| Crystal | Symmetry | System | Method | Remark | Result |
|---|---|---|---|---|---|
| niobium monophosphide | I4_1md, tetragonal | suspended (100)-oriented film, 0.67 nm in thickness,, thickness: 4 atomic layers, adsorbate: F (ordered, top side only), coverage: 2.6 atoms/nm² | PBEsol on rescaled r2SCAN geometries | this method missed its lab check on elements' work functions | (Φ_top + Φ_bottom)/2 4.65 eV |
| copper dialuminide | I4/mcm, tetragonal | suspended (100)-oriented film, 1.1 nm in thickness,, 11-atomic-layer slab with two Al-terminated surfaces, each cleaved 1.09 Å above the underlying Al layer, top side carrying an ordered F adlayer of 3.5 × 10¹⁴ atoms/cm² | PBEsol on rescaled r2SCAN geometries | this method missed its lab check on elements' work functions; partly reconstructed from the ideal cut | (Φ_top + Φ_bottom)/2 4.90 eV |
| Ni2Al3 | P-3m1 | free-standing 0.4 nm thick (11-20) film, 2 atomic layers | r²SCAN | this method missed its lab check on elements' work functions | work function 4.70 eV |
| (111) surface of CoSi2, terminated by a Si-Co-Si trilayer and initially bare, after adsorbing 3.6 I per square nanometre | - | 1.10 nm² slab cell | rev-vdW-DF2//r2SCAN+rVV10 | - | work function Φ 4.73 eV; ΔΦ relative to the unmodified surface -0.57 eV |
| Cu2Al3 | P-3m1, trigonal | freestanding [2-1-10]-oriented nanowire, 0.56 nm in diameter,, 7 atoms per unit cell, composition Al4Cu3 | RPBE on rescaled r2SCAN geometries | this method missed its lab check on elements' work functions | work function 4.16 eV |
| Ru2Al3 | I4/mmm, tetragonal | suspended (101)-oriented film, 0.66 nm in thickness,, 11-atomic-layer slab with two Al-terminated surfaces, each cleaved 0.58 Å above the underlying Al layer | RPBE on rescaled r2SCAN geometries | this method missed its lab check on elements' work functions | work function 3.82 eV |
| TaN | Fm-3m | free-standing 0.59 nm diameter [110] nanowire, 8 atoms per repeat, as Ta4N4 | PBEsol on rescaled r2SCAN geometries | this method missed its lab check on elements' work functions | work function 4.00 eV |
| initially bare ZrN(100), after adsorbing 2.4 H per nm² | - | 0.84 nm² cell | r2SCAN+rVV10 | - | work function Φ 3.93 eV; ΔΦ relative to the unmodified surface 1.64 eV |